Calculated properties

According to r2SCAN, the (331) facet of fluorite-type PtGa₂ has a γ_surf of 1.11 J/m2.

At the PBEsol level, HfGeO₄ (space group I4₁/a) (window: 120 400) shows a Raman shift of the strongest line from 120 to 400 cm⁻¹ of 381 cm-1, a differential Raman cross-section per unit volume of the most intense peak between 120 and 400 cm⁻¹ of 98.8 10⁻⁹ per cm and steradian, a total Raman efficiency S_tot in the 120–400 cm⁻¹ window without LO lines of 229.7 10⁻⁹ per cm and steradian, an area of the dominant Raman band in the 120–400 cm⁻¹ window normalised to the whole-spectrum area of 16 % and a frequency of the highest optical mode at q = 0 neglecting LO–TO splitting of 770 cm-1.

According to vdW-DF-cx, LiPb₃O₆ (lithium lead oxide) (space group R3) has a calculated E_gap of 0.00 eV.

At the HSEsol level, TaIBr₄ (space group P-1) shows a net magnetization of 0.00 μB per atom.